Calculated properties

Calculations on InCrVF6 (space group P312) with r²SCAN+U yield a ratio of bulk to shear moduli (K/G) of 3.07, a longitudinal sound velocity of 3.93 km/s, a speed of sound (transverse waves) of 1.87 km/s, an average sound velocity of 2.11 km/s, a T_Debye of 247 K and a minimum phonon thermal conductivity of 0.66 W/(m K). With r²SCAN+rVV10, we obtain for C4H4N6 (space group Fdd2) a formation enthalpy of 0.28 eV/atom. Calculations on TlLuGeSe3 (space group P2_1/m) with r²SCAN+rVV10 yield an EFG Vzz (Ge) of -6.61 ×10²¹ V/m², a ηQ(Ge) of 0.31, an absolute value of the nuclear quadrupole coupling constant of germanium of 31.3 MHz and a highest pure quadrupole resonance frequency of germanium of 5.18 MHz. With r²SCAN, we obtain for Nb2V3Ir (space group P6_3/mmc) a mean imaginary part of the interband dielectric function from 800 to 2500 nm of 49. Calculations on ZnV2O4 (space group P1) with r²SCAN+U yield a ratio of bulk to shear moduli (K/G) of 2.74, a longitudinal sound velocity of 7.38 km/s, a speed of sound (transverse waves) of 3.65 km/s, an average sound velocity of 4.10 km/s, a T_Debye of 555 K and a minimum phonon thermal conductivity of 1.7 W/(m K). With r²SCAN, we obtain for La2Pt4CuSb3 (space group P-4m2) a reflectivity at 450 nm of 44 %, a reflectivity at 550 nm of 46 %, a reflectivity at 633 nm of 47 % and a reflectivity at 650 nm of 47 %. Calculations on WNiPt6 (space group I4/mmm) with r²SCAN yield a DOS at the Fermi level of 0.67 per eV per atom. With r²SCAN, we obtain for V2Mo2C3 (space group C2/m) a free-carrier plasma energy without interband screening of 4.24 eV, a lowest principal unscreened plasma frequency of 3.41 eV, a ħω of the lowest plasmon of 12.75 eV, an opaque-surface solar absorptance α_sol of 40 %, a luminous transmittance of a 10 nm thick film of 21 % and a width of the hyperbolic frequency range of 0.00 eV. Calculations on C11H9F2N5OS (space group P-1) with HSE06 yield a computed minimum direct band gap of 2.57 eV and a computed band gap with SOC of 2.57 eV. Calculations on AgTiS2 (space group R-3m) with r²SCAN yield a L* value of 59, an a* value of 4, a CIE 1976 b* coordinate of 6 and a C* value in CIELAB color space of 7. With r²SCAN, we obtain for Y2Cu3 (space group Cmcm) an absorptive part of the interband relative permittivity at 3 eV of 8.1 and an absorptive part of the interband relative permittivity at 5 eV of 4.9. With r²SCAN+U, we obtain for Sr6PuO8 (space group Fm-3m) a formation enthalpy of -3.14 eV/atom.